{"compound": "Li2Ag4In3", "space_group": "C2/m", "system": "(010) surface", "method": "r2SCAN", "surface energy γ [J/m²]": 0.66}
{"compound": "AlLi5O8Si2(10-1)", "space_group": "C2", "method": "band alignment in G0W0 (on r2SCAN's bands)", "G0W0 ionization potential of the most stable surface [eV]": 9.30, "depth of the G0W0 quasiparticle conduction band edge below the vacuum level [eV]": 0.88}
{"compound": "Be4Cd3P16ReSn8", "space_group": "I-4", "method": "r2SCAN", "heat of formation [eV/atom]": -0.15}
{"compound": "Ca2CdN2", "space_group": "I4/mmm", "method": "r2SCAN", "compression modulus [GPa]": 83}